DFT results

[transition-state theory on rev-vdW-DF2//r²SCAN+rVV10] amorphous InGaZnO4 with 6.9 OH per 100 Å² of surface, reaction O-H* + Ru(tmm)(CO)3 → O-Ru(CO)3(tmm·H)* (Ru(tmm)(CO)3 = tricarbonyl(trimethylenemethane)ruthenium) at a full inhibitor layer of butanethiol (bound by BuSH + OH* → C4H9S* + H2O; 5.2 per nm²), 1.16 nm² cell, gas at 10 Pa (remark: not checked against measurements; from a constrained structure, not a true saddle; one patch of a glass that a learned potential made; the final products' energy is unknown; the slab has a lower form; with estimated vibrations): common logarithm of the net per-site reaction rate in s⁻¹ at 150 °C, competition from other reactions ignored = -56.7, common logarithm of the net per-site reaction rate in s⁻¹ at 250 °C, competition from other reactions ignored = -46.1, common logarithm of the net per-site reaction rate in s⁻¹ at 350 °C, competition from other reactions ignored = -38.8